Computed values

LiAsO₂ in P4mm, no. 99
functional: DFT (PBE)
remark: doubtful: it includes the strain energy of another functional's geometry
formation energy: -1.27 eV/atom

Cs₂CdSeSO₆ in R3m, no. 160, at 3 GPa
functional: DFT (PBEsol)
volume: 16.8 Å³/atom

NiFe in R-3m, +1.5% biaxial strain in the (0001) plane
functional: EAM (force field)
energy relative to the unstrained cell: 5.269 meV/atom
mean in-plane stress, positive in tension: 4.943 GPa

Ni₂Cu₅ in C2/m, no. 12, -3% biaxial strain in the (001) plane
functional: PET-OMat-S (machine-learned potential)
energy relative to the unstrained cell: 15.78 meV/atom
mean in-plane stress, positive in tension: -7.760 GPa

CuAuReCl₆ in R3, no. 146
functional: PW91
magnetic moment: 0.33 μB/atom

BaSrSbCl in P4/mmm, no. 123
functional: PET-OMat-S (machine-learned potential)
bulk modulus: 28 GPa

ReO₃ in P6₃22, no. 182
functional: DFT (r2SCAN)
formation energy: -1.68 eV/atom
experiment: ReO3 (Pm-3m): formation enthalpy -605 kJ/mol (298 K)

Sc₂SnO₅ in Pnma, no. 62
functional: DFT (PBEsol)
electron effective mass: 0.60 m_e

Mg3Ni3As4 in P-43m
functional: MS2
remark: doubtful: it includes the strain energy of another functional's geometry
formation energy: -0.26 eV/atom

B2 ScRh in Pm-3m, no. 221
functional: PET-OMat-S (machine-learned potential)
longitudinal speed of sound in a polycrystal: 5.546 km/s
transverse speed of sound in a polycrystal: 3.022 km/s
elastic Debye temperature: 391.1 K
experiment: Debye temperature 409 K (CsCl type, calorimetric, extrapolated to 0 K)

ZrTi2SnS8 in C2/m, +1.5% uniaxial strain along [100]
functional: PBE+D3(BJ)
theoretical band gap: 0.00 eV

Pb2TiSiO6 in Fm-3m
functional: DFT (PBE)
volume: 11.5 Å³/atom

MoN in P63/mmc
functional: DFT-LDA
remark: doubtful: it includes the strain energy of another functional's geometry
formation energy: -0.85 eV/atom
experiment: MoN (phase not stated): formation enthalpy -70 kJ/mol

In₂SeS in Pmn2₁, no. 31, at 2 GPa
functional: HSE06@PBE
theoretical band gap: 1.11 eV

Cr₄AlS₈ in F-43m, no. 216, on the lattice of Mo4AlS8
functional: HSEsol
magnetic moment: 0.85 μB/atom

ZrVSe2Te2, sheet
functional: DFT (r2SCAN)
remark: doubtful
formation energy: -0.94 eV/atom